According to r2SCAN+rVV10, a free-standing (11-20) film of 6 cation layers cut from α (corundum, R-3c) Al2O3 (indexed on a 4.8 × 4.8 × 13.0 Å cell, with 1 H2O taken up on each face per 36 Å² cell) (remark: not checked against measurements) has an E − E(bulk R-3c corundum + free H2O) at 0 K of 259.2 meV per cation.